[r²SCAN] TiW3 (Immm, orthorhombic): single-crystal elastic constant C44 = 113 GPa, single-crystal elastic constant C55 = 96.0 GPa, single-crystal elastic constant C66 = 83.2 GPa
[r²SCAN] YRu2Sb2 (I4/mmm, tetragonal): single-crystal elastic constant C11 = 180 GPa, single-crystal elastic constant C12 = 118 GPa, single-crystal elastic constant C13 = 90.1 GPa, single-crystal elastic constant C33 = 200 GPa, single-crystal elastic constant C44 = 36.8 GPa, single-crystal elastic constant C66 = 72.8 GPa